Formula  System  Method  Remark  Quadrupole coupling C_Q of ¹⁷O [MHz]
a-InGaZnO4 (cooling rate 3 K/ps)  O atom (bonded to 2 In, 1 Ga and 1 Zn; 3.11 Å from the defect) at interstitial H (charge -1; as H on metal; nearest metals Zn at 1.8 Å, In at 1.9 Å, Zn at 2.5 Å, In at 3.4 Å and Zn at 3.5 Å)  LAK on r2SCAN geometries  such values missed their lab check; a learned potential made the glass; usually not the lowest form at this charge; includes a lasting rearrangement of the glass  -1.06